DFT (PBEsol) predicts that CoNb [Pm-3m, #221] has a single-crystal elastic constant C12 of 182.4 GPa, a single-crystal elastic constant C44 of 65.82 GPa, a maximum local spin moment of 1.364 μ_B, a ν_VRH of 0.385, a longitudinal wave speed c_L in a polycrystal of 5.535 km/s and an aggregate shear-wave velocity V_S of 2.396 km/s. DFT (PBEsol) gives K2O3Sn2 [I2_13, #199] (-0.8% biaxial strain in the (111) plane) a calculated electronic band gap of 1.04 eV.